## beta-Si3N4 in P6_3/m, #176, B substituting for Si neighboring Mg substituting for Si, charge -2, spin 1/2, about Cs symmetry, nucleus: N with 1 B at 1.56 Å, 1 Si at 1.74 Å and 1 Mg at 2.00 Å, with the most spin
HSE results
smallest-magnitude principal value of the ¹⁴N hyperfine tensor: -10.5 MHz
principal component of A(¹⁴N) with the second-largest magnitude: -10.8 MHz
largest-magnitude principal value of the ¹⁴N hyperfine tensor: 104 MHz
part of the ¹⁴N hyperfine constant a_iso due to core-electron spin polarization: -37.5 MHz

## cubic MgO in Fm-3m, #225, B substituting for Mg neighboring N substituting for O, charge +1, spin 1/2, about Cs symmetry, nucleus: N with 1 B at 1.44 Å and 5 Mg at 2.23 to 2.50 Å, part of the defect and with the most spin
HSE results
remark: this charge is never the stable one
smallest-magnitude principal value of the ¹⁴N hyperfine tensor: -16.4 MHz
principal component of A(¹⁴N) with the second-largest magnitude: -18.1 MHz
largest-magnitude principal value of the ¹⁴N hyperfine tensor: 92.0 MHz
part of the ¹⁴N hyperfine constant a_iso due to core-electron spin polarization: -36.2 MHz

## wurtzite AlN in P6_3mc, #186, O substituting for N neighboring Sc substituting for Al, charge 0, spin 1/2, about C1 symmetry, nucleus: N with 4 Al at 1.87 to 1.90 Å, 3.6 Å from the atom with the most spin
HSE results
smallest-magnitude principal value of the ¹⁴N hyperfine tensor: 24.5 MHz
principal component of A(¹⁴N) with the second-largest magnitude: 24.7 MHz
largest-magnitude principal value of the ¹⁴N hyperfine tensor: 29.6 MHz
part of the ¹⁴N hyperfine constant a_iso due to core-electron spin polarization: -1.05 MHz

## α-GaN, Al substituting for Ga neighboring Be substituting for Ga, charge 0, spin 1/2, about Cs symmetry, nucleus: N with 1 Al at 1.89 Å and 2 Ga at 1.94 Å, with the most spin
HSE results
smallest-magnitude principal value of the ¹⁴N hyperfine tensor: -8.14 MHz
principal component of A(¹⁴N) with the second-largest magnitude: -8.65 MHz
largest-magnitude principal value of the ¹⁴N hyperfine tensor: 101 MHz
part of the ¹⁴N hyperfine constant a_iso due to core-electron spin polarization: -36.9 MHz